{"formula": "gaseous Pt(OH)(dmap)⁺", "case": "cation of: (1-dimethylamino-2-propoxo)(hydroxo)platinum", "xc": "ωB97M-V//ωB97X-D3(BJ)", "ground-state spin multiplicity (2S + 1)": 2}